Calculated properties

* beta-Ga2O3 in C2/m, Li on Ga's site next to interstitial Li, charge 0, spin 1/2, on the Ga site with 4 O at a mean 1.84 Å, about C1 symmetry, nucleus: Ga with 6 O at 1.93 to 2.06 Å, 2.0 Å from the atom with the most spin: HSE06 (remark: a lower, rearranged state exists; the isotropic part lacks core polarization) principal value of A(⁶⁹Ga) closest to zero -62.2 MHz, gallium-69 hyperfine parameter along the principal axis of second-strongest coupling -63.1 MHz, ⁶⁹Ga principal hyperfine coupling constant (largest in magnitude) -63.3 MHz
* wurtzite GaN in P63mc, Fe on Ga's site next to In on Ga's site, charge 0, spin 5/2, about Cs symmetry, nucleus: Ga with 4 N at 1.94 to 1.95 Å, 3.24 Å from the atom with the most spin, mean of 2 alike: HSE06 (remark: the isotropic part lacks core polarization) principal value of A(⁶⁹Ga) closest to zero 4.94 MHz, gallium-69 hyperfine parameter along the principal axis of second-strongest coupling 5.66 MHz, ⁶⁹Ga principal hyperfine coupling constant (largest in magnitude) 8.04 MHz
* zinc-blende GaAs in F$\bar{4}$3m, #216, interstitial tantalum atom (Ta$_{\mathrm{i}}$), charge +2, spin 3/2, about Td symmetry, nucleus: Ga with 4 As at 2.37 to 2.54 Å and 1 Ta at 2.68 Å, 2.68 Å from the atom with the most spin, mean of 4 alike: HSE06 (remark: the isotropic part lacks core polarization) principal value of A(⁶⁹Ga) closest to zero -20.9 MHz, gallium-69 hyperfine parameter along the principal axis of second-strongest coupling -29.5 MHz, ⁶⁹Ga principal hyperfine coupling constant (largest in magnitude) -29.5 MHz